1. 2H-molybdenum diselenide, arsenic interstitial (As_i), under the most favourable growth conditions for the dopant, Δμ_As = 0 eV relative to the elemental phase: r2SCAN+rVV10 with HSE06 band edges (remark: a lower state may be missing; not checked against measurements) formation energy in the -3 charge state with the Fermi level at the valence band maximum 8.07 eV, formation energy with the Fermi level at midgap 3.72 eV
2. Si-Si bond oxidation by H2O2 in water (silicon cluster model SiH(SiH3)(OH)-SiH3), concerted oxidation with 3 additional explicit waters, etchant concentration 1 mol L⁻¹: B3LYP-D4/C-PCM (remark: this method missed its lab check; a lower path may exist) free-energy increase ΔG at 25 °C between the two states identified by ωB97M-V as setting the barrier 100.6 kJ mol⁻¹